{"formula": "H-terminated Si(110) (apart from the reaction site)", "case": "band of the bend of SiH bonded to Ge and two Si (2 modes per cell) at the reacting site before the step GeH3* → GeH* + H2(g) (at two bonded surface atoms (Ge-GeH3 and Ge-H)), 1.3 nm² cell", "xc": "r²SCAN+rVV10", "remark": "not checked against measurements", "out-of-plane IR intensity per cell [km/mol]": 1.1}
{"formula": "clean Si0.5Ge0.5(001) (2 × 1)", "case": "band of the symmetric B-H stretch of BH2 bonded to Si (one mode per cell) at the reacting site after the step BH3(g) → BH2* + H* (at the two atoms of one dimer (bare Si and bare Si)), 2.5 nm² cell", "xc": "rev-vdW-DF2", "remark": "not checked against measurements; the product may have lower forms", "out-of-plane IR intensity per cell [km/mol]": 25}
{"formula": "4H-SiC(0001), with one H on each top Si atom", "case": "band of the Si-H stretch of SiH bonded to three C (4 modes per cell) at the reacting site after the step Si-H* + Hf(NMe2)4 → Si-Hf(NMe2)3* + HNMe2, 1.0 nm² cell", "xc": "r²SCAN+rVV10", "remark": "not checked against measurements; the product may have lower forms", "out-of-plane IR intensity per cell [km/mol]": 86}
{"formula": "hydroxylated (101) face of α-cristobalite SiO2 with 4.9 OH nm⁻² present as single silanols", "case": "band of the bend of OH bonded to Si (the higher in wavenumber of 2 such; one mode per cell) at the reacting site after the step O-H* + HfCp2Cl2 → O-Hf(C5H5)2Cl* + HCl, 1.6 nm² cell", "xc": "PBEsol", "remark": "not checked against measurements; the product may have lower forms", "out-of-plane IR intensity per cell [km/mol]": 10}
{"formula": "(0001) surface of β-Si3N4 bearing 6.0 NH2 and 6.0 NH per square nanometer", "case": "band of the scissor of NH2 bonded to Si (mixed with the scissor of NH2 bonded to Hf; one mode per cell) at the reacting site before the step N-Hf(NH2)(NMe2)2* + NH3 → N-Hf(NH2)2(NMe2)* + HNMe2 (earlier: Hf(NMe2)4 binds at N-H and loses NMe2 as HNMe2, then NH3 replaces the grafted group's NMe2 with NH2, releasing HNMe2), 1.5 nm² cell", "xc": "rev-vdW-DF2", "remark": "not checked against measurements", "out-of-plane IR intensity per cell [km/mol]": 1.0}
{"formula": "hydroxyl-terminated α-Al2O3(0001) (15.3 μ-OH/nm²)", "case": "band of the symmetric C-H stretch of CH3 bonded to Si (3 modes per cell) at the reacting site before the step O-SiMe3* + AlMe3 → O-AlMe2* + SiMe4 (earlier: SiMe3(NMe2) binds at O-H and loses NMe2 as HNMe2), 1.4 nm² cell", "xc": "PBEsol", "remark": "not checked against measurements; rough, from few k-points", "in-plane infrared intensity Ix + Iy per cell [km/mol]": 25}
{"formula": "a-InGaZnO4 terminated by OH at an areal density of 6.9 nm⁻²", "case": "band of the O-H stretch of OH bonded to Ga (one mode per cell) at the reacting site after the step O-AlCl2* + H2O → O-AlCl(OH)* + HCl (earlier: AlCl3 monomer binds at O-H and loses Cl as HCl), 1.2 nm² cell", "xc": "rev-vdW-DF2", "remark": "not checked against measurements; one small patch, and a learned potential made the glass; the product may have lower forms", "out-of-plane IR intensity per cell [km/mol]": 9.7}
{"formula": "hydroxylated MgO(111), bridging OH density 13.1/nm²", "case": "band of the O-H stretch of hydrogen-bonded OH bonded to three Mg (the lower in wavenumber of 2 such; one mode per cell) at the reacting site after the step O-H* + Hf(NMe2)4 → O-Hf(NMe2)3* + HNMe2, 0.9 nm² cell", "xc": "PBEsol", "remark": "not checked against measurements; the product may have lower forms", "out-of-plane IR intensity per cell [km/mol]": 200}
{"formula": "O/Ru(0001) at θ = 1/4 ML, hcp hollow sites, (2×2)", "case": "band of the symmetric Ti-O stretch of O bonded to three Ru and Ti (mixed with the Ru-O stretch of O bonded to three Ru and Ti; one mode per cell) at the reacting site after the step Ti(NMe2)4 → Ti(NMe2)3* + NMe2*, 1.0 nm² cell", "xc": "PBEsol", "remark": "not checked against measurements; the product may have lower forms", "out-of-plane IR intensity per cell [km/mol]": 13}
{"formula": "bare beta-Ga2O3 (010)", "case": "band of the symmetric N-C stretch of CH3 bonded to N (one mode per cell) at the reacting site after the step SiMe3(NMe2) → SiMe3* + NMe2*, 1.4 nm² cell", "xc": "PBEsol", "remark": "not checked against measurements; the product may have lower forms; rough, from few k-points", "in-plane infrared intensity Ix + Iy per cell [km/mol]": 0.4}
{"formula": "Ir(111), with a quarter layer of O in fcc hollows (2×2)", "case": "band of the Ru-C stretch of CH bonded to two C and Ru (mixed with the skeletal bend at CH bonded to two C and Ru; one mode per cell) at the reacting site after the step RuCp2 → Ru(C5H5)* + C5H5*, 1.0 nm² cell", "xc": "rev-vdW-DF2", "remark": "not checked against measurements; the product may have lower forms", "out-of-plane IR intensity per cell [km/mol]": 0.0}
{"formula": "clean Al(111)", "case": "band of the skeletal bend at C bonded to Mo and O (mixed with the skeletal bend at Mo bonded to three Al and five C; the highest in wavenumber of 4 such; 3 modes per cell) at the reacting site after the step Mo(CO)6 → Mo(CO)5* + CO*, 1.1 nm² cell", "xc": "rev-vdW-DF2", "remark": "not checked against measurements; the product may have lower forms", "out-of-plane IR intensity per cell [km/mol]": 70}